Computed values

BiScSe3 in Pnma, gap: HSE06, wavelength: 589, thickness: 500 / r2SCAN+rVV10 with independent particles and HSE06's gap, at long wavelengths / long-wave refractive index by independent particles 3.153 / long-wave birefringence by independent particles 0.176
Ni2V4O9 in Cc, gap: HSE06, wavelength: 589, thickness: 50 / r2SCAN+U with independent particles and HSE06's gap, at long wavelengths / long-wave refractive index by independent particles 2.81 / long-wave birefringence by independent particles 0.054